{"compound": "CaFeIrP₂", "space_group": "I4̄m2, tetragonal", "method": "PET-OMat-S (machine-learned potential)", "Voigt–Reuss–Hill shear modulus [GPa]": 69.52, "Young's modulus E in the Hill approximation [GPa]": 166.1, "elastic stiffness coefficient c11 [GPa]": 243.6, "elastic stiffness coefficient c12 [GPa]": 78.01, "elastic stiffness coefficient c13 [GPa]": 49.41, "elastic stiffness coefficient c33 [GPa]": 87.77}
{"compound": "LaSnO", "space_group": "P4/nmm", "system": "N substituting for O, 1 in 8", "method": "TM", "remark": "doubtful", "near-Fermi-level density of states (DOS, window half-width ≈ 0.4 eV) [states/eV per atom]": 0.322}
{"compound": "ordered In₀.₂₅Al₀.₇₅N", "space_group": "Cmmm, orthorhombic", "system": "substitutional Cd on the In site, 1 in 4", "method": "MACE-MPA-0 (machine-learned potential)", "ΔE_sub [eV]": 1.30}
{"compound": "CrMn₂Ga", "space_group": "P4/mmm, tetragonal", "method": "SevenNet-0 (machine-learned potential)", "remark": "doubtful: it relaxed to a cell whose proportions differ from the given one's by over 8%", "bulk modulus K [GPa]": 226}
{"compound": "TaSe₂", "space_group": "Cmce, orthorhombic", "system": "sheet, 3 layers", "method": "rVV10", "average distance from each atom to its closest neighbor [angstrom]": 2.633, "height difference Δz between the highest and lowest atoms [angstrom]": 16.38, "avg. interlayer spacing [angstrom]": 6.495}
{"compound": "Mo3VSe7Te", "space_group": "Cm", "system": "sheet, 1 layer", "method": "LDA", "remark": "doubtful: it includes the strain energy of another functional's geometry", "ΔE_f [eV/atom]": -0.56}
{"compound": "Hf4TaSe10", "space_group": "C2/m", "system": "neutral H interstitial, 30-atom cell", "method": "vdW-DF", "near-Fermi-level density of states (DOS, window half-width ≈ 0.4 eV) [states/eV per atom]": 0.217}
{"compound": "ZnGa₂SnN₄", "space_group": "Pmm2, orthorhombic", "method": "HISS", "computed width of the largest electronic gap close to E_F [eV]": 1.827, "computed energy of the lowest unoccupied state relative to the highest occupied state [eV]": 1.827}